formula	system	functional	combined contribution of all hafnium atoms to the net spin magnetisation [electrons]	combined contribution of all oxygen atoms to the net spin magnetisation [electrons]	combined contribution of all sulfur atoms to the net spin magnetisation [electrons]	combined contribution of all titanium atoms to the net spin magnetisation [electrons]
m-hafnium oxide	defect pair of a S-for-O substitution and a Ti-for-Hf substitution, defect charge -1, S = 1/2, O position (3 × Hf, d_avg = 2.08 Å), ~C1 point symmetry	r2SCAN on HSE06 geometries	0.04	0.08	0.01	0.86